1. Bi2O3 (Fdd2): DFT-PBE (remark: doubtful: it includes the strain energy of another functional's geometry) formation energy -1.1 eV per atom [experimental value: Bi2O3 (P21/c): formation enthalpy -573.9 kJ/mol]